Calculated properties

* PtGaAl in F-43m: r2SCAN width of the hyperbolic energy window 0.00 eV, chroma 28, lightness L* 93, a* (CIE 1976 L*a*b*) -8, b* 27, lowest plasma energy ħω_p over all polarisations 8.34 eV
* CuBe2GaTe4 in I-4: DD-RSH-CAM with spin-orbit coupling calculated band-gap energy 1.6 eV
* BaHfN2 in P4/nmm: HSEsol static εr 27
* CaAu2O6 in P-31m: r2SCAN cell volume per atom 13 Å³/atom
* BaLa2Se2F4 (110) surface in I4/mmm: r2SCAN E_surf 0.5 J/m²
* Hf2FeNiAs2 in I-42d: r2SCAN formation energy per atom -0.7 eV/atom
* FeNi2Pt in P4/mmm: r2SCAN D_calc 12.49 g/cc, decomposition energy (negative if stable) -21 meV per atom, E_coh per atom 5.14 eV/atom, electronic DOS g(EF) 0.54 per eV per atom
* CaMg(O2)2 in R-3, gap: G0W0: derived from HSE06, and from the Bethe-Salpeter equation (on r2SCAN's bands, from G0W0's gap), with any spin-orbit correction optical gap (first bright exciton, SOC-corrected) 6.22 eV
* Bi2Hg4TaF12 in P1, wavelength: 633, thickness: 10: r2SCAN+rVV10 a* (CIE 1976 L*a*b*) -3, b* 13, chroma 14, flat-surface absorptance averaged over the solar spectrum 56 %, light transmittance τv of a layer of thickness 10 nm under daylight illumination 74 %, width of the hyperbolic energy window 1.94 eV
* rock-salt GaAs in Fm-3m: r2SCAN B0 83 GPa [expt.: GaAs (zincblende, F-43m): bulk modulus 77 GPa]
* NaBa3Hf2Nb2O12 in P-4m2: r2SCAN cell volume per atom 14 Å³/atom
* Os3O8Br2 in I4/mmm: r2SCAN+rVV10 B0 103 GPa